DFT results

Crystal & Symmetry & Functional & Result \\
\hline
NbPtGa & F4̄3m, no. 216 & DFT-r2SCAN & powder SHG coefficient 268 pm/V; largest second-harmonic generation d coefficient for all-parallel polarisations 365 pm/V; n 4.787; Miller's ratio 0.025 pm/V \\
BiPdSbO₆ & P312, no. 149 & DFT-r2SCAN & powder SHG coefficient 17.5 pm/V; largest second-harmonic generation d coefficient for all-parallel polarisations 25.4 pm/V; Miller's ratio 0.086 pm/V \\
BaAu₂SnSe₄ & I222, no. 23 & DFT-r2SCAN & powder SHG coefficient 20.1 pm/V; largest second-harmonic generation d coefficient for all-parallel polarisations 27.5 pm/V; Miller's ratio 0.075 pm/V \\
ordered Ga₀.₅Al₀.₅Sb & P4̄m2, no. 115 & DFT-r2SCAN & powder SHG coefficient 135 pm/V; largest second-harmonic generation d coefficient for all-parallel polarisations 185 pm/V; Miller's ratio 0.092 pm/V \\
RuSi4P4 & P1 & DFT-r2SCAN & powder SHG coefficient 16.5 pm/V; largest second-harmonic generation d coefficient for all-parallel polarisations 30.8 pm/V; Miller's ratio 0.009 pm/V \\
CaLa₂B₁₀O₁₉ & C2, no. 5 & DFT-r2SCAN & powder SHG coefficient 0.83 pm/V; largest second-harmonic generation d coefficient for all-parallel polarisations 1.30 pm/V; Miller's ratio 0.110 pm/V \\
SrSi₇P₁₀ & P1, no. 1 & DFT-r2SCAN & powder SHG coefficient 85.4 pm/V; largest second-harmonic generation d coefficient for all-parallel polarisations 160 pm/V; Miller's ratio 0.111 pm/V \\
DyAgTe₂ & P4̄2₁m, no. 113 & DFT-r2SCAN & powder SHG coefficient 2.65 pm/V; largest second-harmonic generation d coefficient for all-parallel polarisations 3.62 pm/V; Miller's ratio 0.004 pm/V \\
BaAl₂O₄ & P2₁2₁2₁, no. 19 & DFT-r2SCAN & powder SHG coefficient 0.05 pm/V; largest second-harmonic generation d coefficient for all-parallel polarisations 0.07 pm/V; Miller's ratio 0.008 pm/V \\
LuCuS₂ & P3m1, no. 156 & DFT-r2SCAN & powder SHG coefficient 19.4 pm/V; largest second-harmonic generation d coefficient for all-parallel polarisations 46.9 pm/V; Miller's ratio 0.065 pm/V \\
ordered Ba₁.₅Sr₀.₅NF & Cm, no. 8 & DFT-r2SCAN & powder SHG coefficient 13.1 pm/V; largest second-harmonic generation d coefficient for all-parallel polarisations 24.2 pm/V; Miller's ratio 0.229 pm/V \\
Mg3Sn2O7 & Cmc21 & DFT-r2SCAN & powder SHG coefficient 0.68 pm/V; largest second-harmonic generation d coefficient for all-parallel polarisations 1.57 pm/V; Miller's ratio 0.038 pm/V \\
Ga₃O₃(PO₄) & R3m, no. 160 & DFT-r2SCAN & powder SHG coefficient 0.26 pm/V; largest second-harmonic generation d coefficient for all-parallel polarisations 0.34 pm/V; Miller's ratio 0.024 pm/V \\
AlSiP & R3m, no. 160 & DFT-r2SCAN & powder SHG coefficient 18.0 pm/V; largest second-harmonic generation d coefficient for all-parallel polarisations 44.3 pm/V; Miller's ratio 0.035 pm/V \\
SnP2S6 & R3 & DFT-r2SCAN & powder SHG coefficient 18.6 pm/V; largest second-harmonic generation d coefficient for all-parallel polarisations 25.4 pm/V; Miller's ratio 0.131 pm/V \\
Ga₄SnO₇ & Pmn2₁, no. 31 & DFT-r2SCAN & powder SHG coefficient 1.28 pm/V; largest second-harmonic generation d coefficient for all-parallel polarisations 1.90 pm/V; Miller's ratio 0.078 pm/V \\